Calculated properties

## orthorhombic silver niobate (AgNbO3) in Pmc21, no. 26
DFT (r2SCAN) results
heat of formation: -2.1 eV/atom

## orthorhombic HfMo4Nb in Cmmm, no. 65, spin-restricted
DFT (r2SCAN) results
heat of formation: -0.1 eV/atom

## cubic OsRuSi2 in Fm-3m, no. 225
DFT (r2SCAN) results
heat of formation: -0.5 eV/atom

## monoclinic GeF2·H2O in P21, no. 4
r²SCAN+D4 results
heat of formation: -1.6 eV/atom